| Crystal | Space group | System | Functional | Remark | Result |
|---|---|---|---|---|---|
| hexagonal AlRuNb6C4 | P-6m2, no. 187 | - | r²SCAN | - | formation energy -0.59 eV per atom |
| Nb2MoAl | P42/mmc | on the lattice of V2MoAl | HSEsol | - | density of states within about 0.2 eV of the Fermi level 0.613 states/eV per atom |
| MgScIrPt | F-43m | - | LDA | doubtful | density of states within about 0.2 eV of the Fermi level 0.309 states/eV per atom |
| rhombohedral ordered Hg0.5Zn0.5Se | R3m, no. 160 | - | r²SCAN | - | lowest optical phonon at the zone centre (negative if imaginary) 17.17 cm⁻¹ |